DFT results

Calculations on an ordered monolayer of the carboxylic acid C8H8O2 (R-COOH → RCOO* + H*, R = benzyl, H* on a surface anion) on ZrO₂(-111) (monoclinic, clean surface) (2.25 molecules per nm², 1 per cell) with rev-vdW-DF2 (remark: this kind of calculation missed its lab check) yield a monolayer height, measured from the uncoated surface's highest atom to the molecules' highest atom with H omitted of 3.4 Å.

Calculations on an ordered monolayer of the amine C6H7N (R-NH2 → RNH2*, R = phenyl) on clean aluminum (111) surface (3.63 molecules per nm², 1 per cell) with rev-vdW-DF2 (remark: this kind of calculation missed its lab check) yield a monolayer height, measured from the uncoated surface's highest atom to the molecules' highest atom with H omitted of 5.2 Å.